First-principles data

formula; space group; case; functional; remark; result; lab value
ordered Sn0.5Si2Ge1.5C; Cm, monoclinic; -; optPBE-vdW; -; DOS near EF (about ±0.4 eV) 0.151 states/eV per atom; -
Ni7Fe5Mn2; P4/mmm, tetragonal; -; DFT (r2SCAN); -; "DOS near EF (about ±0.4 eV) 0.590 states/eV per atom; degree of spin polarisation around EF -38.20 %; highest spin magnetic moment among all atomic sites 3.417 μ_B"; -
AlSiO3(10-10) slab; P-31m, trigonal; 16.4 Å thick layer; hybrid DFT (HSE06); -; calculated E_gap 5.11 eV; -
PdTiZr2Te8; Pm, monoclinic; -; DFT (r2SCAN); -; DOS near EF (about ±0.4 eV) 0.433 states/eV per atom; -
MgSn3; I4/mmm; -; AM05; -; DOS near EF (about ±0.4 eV) 0.509 states/eV per atom; -
Ga5PdRh4(101) slab; P4/mmm, tetragonal; 11.6 Å thick layer; DFT-PBEsol; -; work function Φ 4.16 eV; -
LaAuGaAl2; Imm2; (100) surface, 8.6 Å film; WC; -; DOS near EF (about ±0.2 eV) 0.612 states/eV per atom; -
InSn5; -; (010) film, about 14 Å thick ({110} on the underlying tetragonal axes), with Pb for the outermost Sn; DFT (r2SCAN); -; DOS near EF (about ±0.2 eV) 0.457 states/eV per atom; -
NiTi2As(010) slab; P2_1/m, monoclinic; 5.4 Å thick layer; PBEsol+DMFT; -; "highest long-lived on-site d-electron moment in the paramagnetic (PM) phase 0.326 μ_B; maximum short-time (τ = 0) d-shell moment 1.683 μ_B; QP mass enhancement 1.298"; -
InCd3ScO6; R3m, rhombohedral; gold substitutional on cadmium (site 2 of 3), 1/12 substitution; DFT-PBEsol; doubtful: the cell isn't fully relaxed; "total spin moment ms of the cell 0.333 μ_B; highest spin magnetic moment among all atomic sites 0.085 μ_B"; -
Al4PtSi(10-10) slab; R-3m, rhombohedral; 7.3 Å thick layer; hybrid DFT (HSE06); -; work function Φ 4.35 eV; -
Sn2AlLa9; P4/mmm, tetragonal; arsenic substitutional on tin, 1/4 substitution; hybrid DFT (HSE06); -; DOS near EF (about ±0.4 eV) 0.977 states/eV per atom; -
RhLaSi2(001) slab; Cmcm, orthorhombic; 4.2 Å thick layer; HSE12s+SOC; -; DOS near EF (about ±0.2 eV) 0.678 states/eV per atom; -
Ag2GaGeTe4; I-4; -; DFT (r2SCAN); -; "unit-cell parameter a 6.408 Å; lattice parameter c 12.41 Å"; -
RuB (ruthenium monoboride); I4_1md, tetragonal; (110) slab, 7.0 Å thick layer; DFT (r2SCAN); -; surface formation energy 2.83 J m⁻²; -
chalcopyrite CuInSe2; I-42d; Pb substituting for Cu, 1 in 8; hybrid DFT (HSE06); -; "calculated largest energy gap near the Fermi level 0.602 eV; calculated highest occupied to lowest unoccupied eigenvalue gap 0.000 eV"; undoped CuInSe2 (chalcopyrite, I-42d): band gap = 1.02 eV
ordered PtS0.5Se1.5; Pm, monoclinic; isolated sheet, 1-layer slab; HSE06+D3; -; calculated E_gap 2.02 eV; -
TaTiC2; P4mm, tetragonal; lead substitutional on tantalum (site 1 of 3), 1/12 substitution; TM; doubtful: it includes the strain energy of another functional's geometry; ΔE_sub 8.46 eV; -
K2NbBr2I4; C2/m; -; PBEsol+DMFT; -; "highest long-lived on-site d-electron moment in the paramagnetic (PM) phase 0.988 μ_B; maximum short-time (τ = 0) d-shell moment 1.730 μ_B"; -
Ta2Bi4O11; P-1, triclinic; zirconium substitutional on tantalum (site 1 of 2), 1/4 substitution; TM; -; "total spin moment ms of the cell 1 μ_B; highest spin magnetic moment among all atomic sites 0.172 μ_B"; -
W4NbTiN6; Pmm2, orthorhombic; carbon substitutional on nitrogen (site 1 of 4), 1/12 substitution; DFT (r2SCAN); -; DOS near EF (about ±0.4 eV) 0.370 states/eV per atom; -
HgBeS2(11-20) slab; R3m, rhombohedral; 5.6 Å thick layer; HSE12; -; E_vac − E_CBM 3.63 eV; -
1T-tantalum carbosulfide; -; isolated sheet, 2L; TM; -; work function Φ 5.37 eV; -
triclinic CaGe2O5; -; hydrogen substitutional on oxygen (site 1 of 5), 1/20 substitution; DFT (r2SCAN); -; "total spin moment ms of the cell 1 μ_B; highest spin magnetic moment among all atomic sites 0.154 μ_B"; -
monoclinic Cu2SiS3; Cc, monoclinic; chromium substitutional on copper (site 1 of 2), 8.33% Cr doping; TASK; -; "total spin moment ms of the cell 5 μ_B; highest spin magnetic moment among all atomic sites 3.860 μ_B"; -
Bi2Ni(110) slab; Pa-3, cubic; 9.2 Å thick layer; DFT (LDA); doubtful: it includes the strain energy of another functional's geometry; surface formation energy 0.71 J m⁻²; -
NbGe(001) slab; P2_13, cubic; 15.3 Å thick layer; OFR2; -; DOS near EF (about ±0.2 eV) 0.491 states/eV per atom; -
ordered Sr0.5Ca0.5SnO3; Pmn2_1, orthorhombic; vanadium substitutional on tin, 1/8 substitution; DFT-PBEsol; -; "total spin moment ms of the cell 1 μ_B; highest spin magnetic moment among all atomic sites 0.807 μ_B"; -
Mo8W2Nb(110) slab; C2/m, monoclinic; 8.3 Å thick layer; hybrid DFT (HSE06); -; calculated E_gap 0.00 eV; -
CsCl-type caesium auride; -; -; DFT-PBEsol; doubtful; "average high-frequency dielectric constant 6.161; isotropically averaged refractive index n(λ → ∞) 2.482"; -
ordered Cs0.5Rb0.5BrF(100) slab; I4mm, tetragonal; 6.2 Å thick layer; PET-MAD-S 1.6 (machine-learned potential); -; surface formation energy 0.35 J m⁻²; -
Ni2NbSi2; I4/mmm, tetragonal; aluminum substitutional on nickel, 1/10 substitution; hybrid DFT (HSE06); -; DOS near EF (about ±0.4 eV) 0.254 states/eV per atom; -